Computed values

Si-site Al at the (101) twin boundary in NiSi (MnP structure type), substituting for Si 3.2 Å from the boundary plane, one solute atom per 1.01 nm²
functional: r2SCAN
remark: not checked against measurements
segregation energy from substitutional solution in the NiSi bulk (negative when the solute is bound): -0.12 eV